{"formula": "amorphous mixed oxide of indium, gallium and zinc in the atomic proportions 1:1:2", "case": "O atom (bonded to 2 In, 1 Ga and 1 Zn; 3.88 Å from the defect) at an O vacancy with one H 2.2 Å away (charge -1; as H on metal; the missing O was bonded to 2 Ga and 1 Zn; the metals nearest to the vacant site are Ga at 1.6 Å, Zn at 1.7 Å, Ga at 2.7 Å, Zn at 3.1 Å and Zn at 3.2 Å)", "xc": "r²SCAN", "remark": "such values missed their lab check; a learned potential made the glass; metals trap two of the electrons, and in HSE06 such forms are almost never as stable as charge +1; includes a lasting rearrangement of the glass", "quadrupole coupling C_Q of ¹⁷O [MHz]": 3.04, "field-gradient asymmetry η": 0.55}
{"formula": "CH2CHCH adsorbed on Al/Ir-terminated IrAl(110) precovered with 5.9 Al(CH3) per nm²", "case": "1.02 nm² cell", "xc": "rev-vdW-DF2", "net Bader charge on the adsorbate [e]": -0.25, "work function change on adsorption [eV]": -0.32, "highest harmonic wavenumber of the adsorbate [cm-1]": 3120}
{"formula": "substrate-free (0001) slab of 6 cation planes cut from hexagonal La2O3 (space group P-3m1)", "case": "indexed on a 3.9 × 3.9 × 6.1 Å cell, 2×2 supercell, clean, 1 Al substituting for La per 53 Å² cell in the second cation layer", "xc": "LDA on r²SCAN+rVV10 geometries", "remark": "not checked against measurements", "solution energy (taking up corundum and giving off hexagonal La2O3) [eV per Al]": 1.399, "change on doping in the vacuum-level step (face near the dopants minus far face) [eV]": 0.56}
{"formula": "pristine Mo(110)", "case": "band of the antisymmetric deformation of CH3 bonded to Si (2 modes per cell) at the reacting site before the step F* + SiMe3* → SiMe3F (earlier: SiMe3F dissociates at its bond to F), in-plane cell area of 1.1 nm²", "xc": "r²SCAN+rVV10", "remark": "not checked against measurements", "infrared intensity (per cell, field normal to the surface) [km/mol]": 0.6}
{"formula": "HfO2/SiO2 on Si(110)", "case": "Hf atom (bonded to 1 H at 1.84 Å and 5 O at 1.92 to 2.30 Å; bonded to the added H; 2.0 Å into the amorphous HfO2 from the SiO2/HfO2 interface nearest the channel's lower face) at interstitial H (charge -1; 0.3 Å into the amorphous HfO2 from the SiO2/HfO2 interface nearest the channel's lower face) in a stack", "xc": "PBEsol ΔSCF on HSE06 geometries", "remark": "atoms' shifts narrowly missed their lab check; one small model of the interface; without the defect, a final state kept from drawing electrons into an empty level; a final state kept from drawing electrons into an empty level; the frozen core made Hf's shifts 21% too large in test molecules", "core-level Hf 4f binding-energy shift (relative to the same atom without the defect) [eV]": -0.90, "initial-state part of the Hf 4f shift (relative to the same atom without the defect) [eV]": -0.83, "final-state (screening) part of the Hf 4f shift (relative to the same atom without the defect) [eV]": -0.07}
{"formula": "(Mg, Ti)-codoped Al0.75Sc0.25N in the rocksalt structure (8.33% and 8.33% of cation sites, respectively)", "case": "0 GPa, Al28Sc12Ti4Mg4N48 quasirandom supercell, single configuration", "xc": "HSE06 on r²SCAN+rVV10 geometries", "remark": "the same calculation in r2SCAN+rVV10 missed its lab check", "energy relative to the wurtzite phase [meV per formula unit]": 66.8}
{"formula": "amorphous Ga-Zn oxide (Ga:Zn = 1:1)", "case": "O atom (bonded to 2 Ga and 1 Zn; 3.17 Å from the defect) at an O vacancy holding one H (charge -1; as H on metal; the missing O was bonded to 2 Ga and 1 Zn; nearest metals Ga at 1.7 Å, Ga at 2.0 Å, Zn at 2.2 Å, Ga at 3.6 Å and Ga at 3.6 Å)", "xc": "r²SCAN", "remark": "not checked against measurements; a learned potential made the glass; metals trap two of the electrons; without the cell's charged background, about 0.2 eV higher per unit of positive charge; with the core hole its sign may differ", "initial-state O 1s binding-energy shift (relative to its element's mean in the defect-free film) [eV]": -0.45, "initial-state O 1s binding-energy shift (relative to the same atom without the defect) [eV]": -0.31}
{"formula": "Co/Si-terminated CoSi2(110): SiI2OC(CH3)(CHC(CH3)(O))* -> SiIOC(CH3)(CHC(CH3)(O))* + I*", "xc": "optB88-vdW//rev-vdW-DF2", "remark": "the same calculation in rev-vdW-DF2 missed its lab check", "activation barrier from the adsorbed reactant [eV]": 0.09}
{"formula": "gas-phase protolysis Hf(N(CH3)2)3Cp + N2H4 → Hf(N(CH3)2)3(NH2NH) + CpH", "xc": "ωB97X-D3(BJ)", "Hf-N distance (new bond in the first product) [Å]": 2.06, "Hf-N Mayer bond order (new bond in the first product)": 1.20, "Hirshfeld charge on the Hf in the first product [e]": 0.68, "H-C distance (new bond in the second product) [Å]": 1.11, "H-C Mayer bond order (new bond in the second product)": 0.92}
{"formula": "restructured form of adsorbate-free C54-TiSi2(001) after adsorbing 3.8 Br per nm²", "case": "reaction Br(g) → Br(surface), surface area of 1.57 nm² per cell", "xc": "r²SCAN+rVV10", "remark": "not checked against measurements; a rebuilt layer, which a real surface needn't reach", "mean reaction energy (from zero up to this coverage) [eV]": -3.63}
{"formula": "clean tungsten (110) surface", "case": "ordered monolayer of the carboxylic acid C8H8O2 (R-COOH → RCOO* + ½ H2, R = benzyl), grafting density 4.04 molecules/nm², 2 per simulation cell", "xc": "rev-vdW-DF2", "remark": "this kind of calculation missed its lab check", "monolayer thickness (from the uncoated surface's top atom to the molecules', not counting H) [Å]": 6.8}
{"formula": "atomic H adsorbed on Ru/Si-terminated CsCl-type RuSi(110) precovered with 8.2 CH3 per nm²", "case": "0.97 nm² cell", "xc": "optB88-vdW//rev-vdW-DF2", "remark": "the same calculation in rev-vdW-DF2 missed its lab check on clean surfaces; the surface itself rearranges", "formation energy (against H2(g)) [eV]": -0.22, "change in adsorption energy from the clean surface (positive if weaker) [eV]": -0.03}